{"compound": "trigonal copper indium telluride", "space_group": "P3m1", "system": "(112̄0) surface, film thickness 8.8 Å", "method": "RPBE", "ionisation energy [eV]": 4.45}
{"compound": "monoclinic TaNbO₅", "space_group": "P2/m", "method": "PBEsol", "computed width of the largest electronic gap close to EF [eV]": 2.608, "computed gap between the highest occupied and lowest unoccupied levels [eV]": 2.608}
{"compound": "AlSe", "space_group": "C2/m", "method": "HSE06@PBE", "computed direct band gap [eV]": 2.812}
{"compound": "tetragonal LaRu₂Cd₂B", "space_group": "P4/mmm", "method": "PBEsol", "a-axis lattice constant [Å]": 4.253, "c-axis length [Å]": 5.944}
{"compound": "cubic RhAl₃", "space_group": "Pm3̄m", "system": "(111) surface, film thickness 8.9 Å", "method": "WC", "remark": "doubtful: it includes the strain energy of another functional's geometry", "γ_surf [J/m^2]": 0.81}
{"compound": "tetragonal PdAu", "space_group": "P4/nmm", "method": "PBE", "formation energy per atom [eV/atom]": -0.05}
{"compound": "MoPt", "system": "(100) slab, film thickness ca. 11 Å, {0001} surface in the underlying hexagonal setting, Re substitution at the outermost Mo positions", "method": "PBE", "electron work function [eV]": 5.35}
{"compound": "trigonal LiCuClBr", "space_group": "P3m1", "system": "(112̄0) surface, film thickness 11.6 Å", "method": "HSE06", "ionisation energy [eV]": 6.59}